DFT results

amorphous InGaZnO4, Zn atom (bonded to 3 O; to 4 O without the defect; 2.32 Å from the defect) at an O vacancy (charge 0; the missing O was bonded to 1 In, 1 Ga and 1 Zn; nearest metals In at 1.4 Å, Ga at 1.6 Å, Zn at 2.3 Å, Zn at 2.8 Å and Zn at 3.0 Å); HSE06 on r²SCAN geometries (remark: such values missed their lab check; a learned potential made the glass); quadrupole coupling C_Q of ⁶⁷Zn 50.8 MHz
amorphous Ga-Zn-O with Ga:Zn = 1:5, Zn atom (bonded to 4 O; 3.20 Å from the defect) at an O vacancy holding two H (charge 0; as two H on metals; the missing O was bonded to 2 Ga and 1 Zn; nearest metals Ga at 1.7 Å, Zn at 1.9 Å, Ga at 2.9 Å, Zn at 3.4 Å and Zn at 3.6 Å); LAK on r²SCAN geometries (remark: such values missed their lab check; a learned potential made the glass; includes a lasting rearrangement of the glass; the sign means little, as η is near 1); quadrupole coupling C_Q of ⁶⁷Zn 17.2 MHz